First-principles data

We ran DFT-PBEsol on ordered PbSnSe$_{1.25}$S$_{0.25}$Te$_{0.5}$ [#42] and found that its E$_{mix}$ (ref. Pb$_{2}$Sn$_{2}$S$_{3}$Te and Pb$_{2}$Sn$_{2}$Se$_{3}$Te, both Pmm2) is -3.597 meV per atom. When ordered PbSnSeS$_{0.5}$Te$_{0.5}$ [#25] is calculated with DFT-PBEsol, the E$_{mix}$ (ref. Pb$_{2}$Sn$_{2}$S$_{3}$Te and Pb$_{2}$Sn$_{2}$Se$_{3}$Te, both Pmm2) is -6.413 meV per atom. When Pb4Sn4SeS5Te2 [Fmm2] is calculated with DFT-r2SCAN (remark: doubtful: the cell and its end members may not have kept one structure), the E$_{mix}$ (ref. Pb$_{2}$Sn$_{2}$S$_{3}$Te and Pb$_{2}$Sn$_{2}$Se$_{3}$Te, both Pmm2) is 5.801 meV per atom.